Simulation summary

BEEF-vdW predicts that bismuth antimonate in P1 (remark: doubtful) has a harmonic mean of the directional hole effective masses of 4.318 m_e.

PET-OMat-S (machine-learned potential) gives ZnNiHfMg in F-43m (on the lattice of MgHfPtZn) (remark: without LO-TO splitting) a top zone-centre optical mode of 242 1/cm.

HISS gives Rh₂OsTa in P4/mmm a calculated energy band gap of 0.0 eV.

AM05 predicts that ZnAgAsS₄ in I-4 has a cell volume per atom of 21 A^3/atom.

r²SCAN gives NbHfCo₄Si₄ in Cmmm (+0.8% uniaxial strain along [100]) a cell volume per atom of 13 A^3/atom.

optB88-vdW predicts that LaNaOS in P4/nmm has a harmonic mean of the directional hole effective masses of 0.786 m_e, a Voigt–Reuss–Hill shear modulus of 34.34 GPa, a Young's modulus E in the Hill approximation of 87.18 GPa, an elastic modulus C11 of 131.8 GPa and an elastic modulus C12 of 34.21 GPa.

PET-MAD-S 1.6 (machine-learned potential) predicts that BiCdCaK₂Sb in I2₁2₁2₁ has a Voigt–Reuss–Hill shear modulus of 13.26 GPa, a Young's modulus E in the Hill approximation of 32.71 GPa, a maximum phonon frequency at Γ (simulation cell) of 204.1 1/cm, a ΔH_mix relative to K₂CaCdSb₂ (P-4m2) and K₂CaCdBi₂ (P-4m2) of -1.534 meV atom⁻¹, a ν (Hill average) of 0.233 and an isotropic aggregate V_P of 2.955 km/s.

OFR2 gives WHf in Fd-3m a formation enthalpy of 0.1 eV atom⁻¹.